{"formula": "reaction Ir(EtCp)(chd)* → Ir(cyclo[C(CH2CH2)CHCHCHCH])(chd)* + H* on Ir(100)", "case": "chd: 1,3-cyclohexadiene", "xc": "RPBE//rev-vdW-DF2", "transition-state energy relative to the gas-phase reactant [eV]": 1.20}
{"formula": "MoO2I2* dissociation to MoO2I* + I* on Zn/Mo(110) with 14.3 Zn atoms/nm²", "case": "surface cell area 1.12 nm²", "xc": "rev-vdW-DF2", "remark": "this method missed its lab check on clean surfaces' barriers", "transition-state energy relative to the gas-phase reactant [eV]": -1.59, "transition-state destabilisation relative to the clean surface, both energies referenced to the gas (positive = less stable) [eV]": 4.34}
{"formula": "reaction Ru(PhEt)(chd)* → Ru(cyclo[CH2CHCHCHCHCH])(PhEt)* + H* on Ru(10-15) precovered with 5.9 O per nm²", "case": "1.69 nm² cell, PhEt: ethylbenzene, chd: 1,3-cyclohexadiene", "xc": "r²SCAN+rVV10//rev-vdW-DF2", "remark": "the same calculation in rev-vdW-DF2 missed its lab check on clean surfaces' barriers; the layer rearranges into a higher form than its reference, and a lower one may exist; the search may have missed a lower arrangement of the layer", "transition-state energy relative to the gas-phase reactant [eV]": -3.52, "transition-state destabilisation relative to the clean surface, both energies referenced to the gas (positive = less stable) [eV]": 2.38}
{"formula": "reaction Ni(EtCp)2* → Ni(EtCp)* + (EtCp)* on Ni/Si-terminated NiSi(111) precovered with 2.6 N(CH3)2 per nm²", "case": "surface cell area 1.54 nm²", "xc": "rev-vdW-DF2", "remark": "this method missed its lab check on clean surfaces' barriers; a lower path may have been missed; any barrier to entering the layer is left out; only an estimate, as no saddle converged", "transition-state energy relative to the gas-phase reactant [eV]": -0.16}
{"formula": "surface reaction Si2H6_ad → SiH3SiH2_ad + H_ad on Si-terminated MoSi2(112) (tetragonal phase) in the presence of 8.1 coadsorbed Cl per nm²", "case": "surface cell area 1.24 nm²", "xc": "optB88-vdW//rev-vdW-DF2", "remark": "the same calculation in rev-vdW-DF2 missed its lab check on clean surfaces' barriers; the layer has a lower arrangement that the search missed; the saddle has no imaginary mode on a rigid slab; the surface itself rearranges; the layer rearranges into a higher form than its reference, and a lower one may exist; may include a further rebuilding of the surface", "transition-state energy relative to the gas-phase reactant [eV]": 0.43, "transition-state destabilisation relative to the clean surface, both energies referenced to the gas (positive = less stable) [eV]": 0.40}
{"formula": "NbF5* dissociation into NbF4* and F* on Si-terminated NbSi2(10-12) with 5.2 preadsorbed I atoms per nm²", "case": "surface cell area 1.53 nm²", "xc": "optB88-vdW//rev-vdW-DF2", "remark": "the same calculation in rev-vdW-DF2 missed its lab check on clean surfaces' barriers; any barrier to entering the layer is left out; the saddle is mainly another motion than the bond's breaking", "transition-state energy relative to the gas-phase reactant [eV]": -0.31}
{"formula": "reaction Ru(chd)(CO)3* → Ru(cyclo[CH2CHCHCHCHCH])(CO)3* + H* on Al-terminated RuAl(100) precovered with 1.2 chd per nm²", "case": "1.61 nm² cell, chd: 1,3-cyclohexadiene", "xc": "RPBE//rev-vdW-DF2", "remark": "any barrier to entering the layer is left out", "transition-state energy relative to the gas-phase reactant [eV]": 1.82}
{"formula": "O2* → 2O* step on Rh(211) precovered with methylcyclopentadienyl (MeCp) at 1.7 per nm²", "case": "surface cell area 1.78 nm²", "xc": "RPBE//rev-vdW-DF2", "remark": "the layer has a lower arrangement that the search missed; counts from the reactant's rearranged layer; the top may be too high, as its layer is in a higher form than the reactant's; any barrier to entering the layer is left out", "transition-state energy relative to the gas-phase reactant [eV]": -1.47}
{"formula": "the reaction Cu(P(CH3)3)(acac)* → Cu(P(CH3)3)* + acac* on Al-terminated θ-CuAl2(001) precovered with 8.2 O per nm²", "case": "1.83 nm² cell, acac: acetylacetonate", "xc": "RPBE//rev-vdW-DF2", "remark": "the layer has a lower arrangement that the search missed; the saddle has no imaginary mode on a rigid slab; the surface itself rearranges; counts from the reactant's rearranged layer; the search may have missed a lower arrangement of the layer; any barrier to entering the layer is left out; the saddle is mainly another motion than the bond's breaking", "transition-state energy relative to the gas-phase reactant [eV]": -1.05}
{"formula": "the reaction Ta(CH3)3Cl2* → Ta(CH3)3Cl* + Cl* on Si-terminated TaSi2(10-12) precovered with 6.5 CH3 per nm²", "case": "1.53 nm² cell", "xc": "r²SCAN+rVV10//rev-vdW-DF2", "remark": "the same calculation in rev-vdW-DF2 missed its lab check on clean surfaces' barriers; the saddle has no imaginary mode on a rigid slab; the surface itself rearranges; the layer rearranges into a higher form than its reference, and a lower one may exist", "transition-state energy relative to the gas-phase reactant [eV]": 1.37}
{"formula": "elementary step RhCl(CO)2* → RhCl(CO)* + CO* on RhAl(110) (Al/Rh termination) precovered with 5.9 Cl per nm²", "case": "surface cell area 1.01 nm²", "xc": "rev-vdW-DF2", "remark": "this method missed its lab check on clean surfaces' barriers", "transition-state energy relative to the gas-phase reactant [eV]": -1.42, "transition-state destabilisation relative to the clean surface, both energies referenced to the gas (positive = less stable) [eV]": 1.73}
{"formula": "the reaction Ni(CH2CHCH2)2* → Ni(CH2CHCH2)(CH2CCH2)* + H* on Ni-terminated δ-Ni2Si(100) (axes b < a < c) precovered with 4.8 I per nm²", "case": "1.05 nm² cell", "xc": "optB88-vdW//rev-vdW-DF2", "remark": "the same calculation in rev-vdW-DF2 missed its lab check on clean surfaces' barriers; the barrier may be too high, as the path starts above the reactants' lowest state; the layer rearranges into a higher form than its reference, and a lower one may exist", "transition-state energy relative to the gas-phase reactant [eV]": 0.57}
{"formula": "the reaction Si3H8* → SiH3SiHSiH3* + H* on Si-terminated CoSi2(111) precovered with 3.4 acac per nm²", "case": "1.49 nm² cell, acac: acetylacetonate", "xc": "RPBE//rev-vdW-DF2", "remark": "the layer has a lower arrangement that the search missed; the barrier may be too high, as the path starts above the reactants' lowest state; the surface itself rearranges; the layer rearranges into a higher form than its reference, and a lower one may exist; the barrier may be too low, as DFT didn't follow the whole path", "transition-state energy relative to the gas-phase reactant [eV]": 2.52}
{"formula": "decomposition of Si3H8* to SiH3SiH2* + SiH3* on C54-structured TiSi2(111) with Si termination and a precoverage of 15.4 F/nm²", "case": "surface cell area 1.36 nm²", "xc": "RPBE//rev-vdW-DF2", "remark": "the layer has a lower arrangement that the search missed; the surface itself rearranges; counts from the reactant's rearranged layer; the top may be too high, as its layer is in a higher form than the reactant's; may include a further rebuilding of the surface; only an estimate, as no saddle converged", "transition-state energy relative to the gas-phase reactant [eV]": 4.05}
{"formula": "surface reaction WO2Cl2_ad → WO2Cl_ad + Cl_ad on Si-terminated WSi2(112) (tetragonal phase) in the presence of 12.9 coadsorbed O per nm²", "case": "surface cell area 1.24 nm²", "xc": "rev-vdW-DF2", "remark": "this method missed its lab check on clean surfaces' barriers; the surface itself rearranges; may include a further rebuilding of the surface; any barrier to entering the layer is left out", "transition-state energy relative to the gas-phase reactant [eV]": 0.03}
{"formula": "MoF6* scission to MoF5* + F* on Si-terminated Mo3Si (110) precovered by 14.8 F nm⁻²", "case": "surface cell area 1.35 nm²", "xc": "optB88-vdW//rev-vdW-DF2", "remark": "the same calculation in rev-vdW-DF2 missed its lab check on clean surfaces' barriers; the layer has a lower arrangement that the search missed; the saddle has no imaginary mode on a rigid slab; the surface itself rearranges; the layer rearranges into a higher form than its reference, and a lower one may exist; may include a further rebuilding of the surface; any barrier to entering the layer is left out", "transition-state energy relative to the gas-phase reactant [eV]": -0.34}